Calculated properties

- volume diffusion of copper in its own lattice: RPBE+D4 (remark: the same calculation in r2SCAN missed its lab check) formation energy of the Cu vacancy 1.71 eV, formation energy of the Cu self-interstitial 3.99 eV
- Cu self-diffusion along the coincidence interface of Cu(111) with Mo(110), matched at 10:8 surface cells, rotated by 5.3°, Mo strained by 0.3% and -1.7%: PBEsol (remark: the same calculation in r2SCAN missed its lab check; an idealized interface) formation energy of the Cu vacancy 1.08 eV, formation energy of the Cu self-interstitial 2.66 eV